We ran PBEsol on the B(N) defect in beta-Si₃N₄ (N site at Wyckoff position 2c (3-fold axis), charge state 0, relaxed geometry with off-site B) and found that its closest B···N contact distance among N atoms adjacent to B or to its site before relaxation is 1.73 Å, its radial force constant for the shortest B–N contact (counting N atoms neighbouring B or its unrelaxed site) is 3.0 eV/Å², its interatomic distance from B to each of its 3 nearest Si among the neighbours of B and of its original site is 1.94 Å and its longitudinal force constant between B and each of the 3 nearest Si atoms neighboring it or its starting site is 13.0 eV/Å².
We ran HSE06 on interstitial B in wurtzite AlN in P63mc (charge +1) and found that its nearest-neighbor B–N distance is 1.28 Å, its radial force constant of the shortest B–N pair is 63.7 eV/Å², its nearest-neighbor B–Al distance is 1.97 Å, its radial force constant of the shortest B–Al pair is 15.4 eV/Å², its B–Al distance (2nd to 4th nearest Al atoms) is 2.41 Å and its k_stretch(B–Al) for the 2nd–4th closest Al atoms to B is 3.5 eV/Å².